Simulation summary

With PBE, we obtain for the strontium tin titanium oxide Sr₂SnTiO₆ [P4/mmm] (initial symmetry P4/mmm) (remark: doubtful: it includes the strain energy of another functional's geometry) a formation energy of -2.63 eV/atom. Calculations on the silver copper chloride AgCuCl₂ [P3m1] (+3.6% isotropic strain within the (0001) plane) with HSE06 yield a calculated smallest direct gap of 2.117 eV. Calculations on ZnCo₆GeC₂ [P4/mmm] ((001) plane strained biaxially by +1.6%, remaining dimensions unchanged) with LDA yield a mean distance to the nearest neighbour of 1.985 Å, a shortest distance from C to its first shell of neighbours of 1.802 Å and a longest distance from C to its first shell of neighbours of 1.858 Å. Calculations on LaRbAsCl [R3m] with HSE06@PBE yield a calculated band gap of 2.61 eV. Calculations on HfGe₂TiO₈ [Pmm2] (+3% [010] uniaxial strain) with PBE+D3(BJ) yield a calculated smallest direct gap of 2.089 eV. Calculations on the nickel oxide NiO [R3̄m] (-2.4% isotropic strain within the (112̄0) plane) with PBEsol yield a magnetic moment of 0.00 μB/atom. Calculations on a two-dimensional crystal of ScSbSTe₂ with PBEsol yield a calculated band gap of 0.22 eV. With PBE, we obtain for Al₃BN₄ [Cmc2₁] an electron effective mass of 0.57 m_e.